Formula  Symmetry  Theory  Remark  Mixing energy relative to CdZn₂SSe₂ and CdMg₂SSe₂ in the Imm2 structure [meV atom⁻¹]
Cd₂Mg₃ZnS₂Se₄  P1  PBEsol+U  doubtful: it includes the strain energy of another functional's geometry  4.380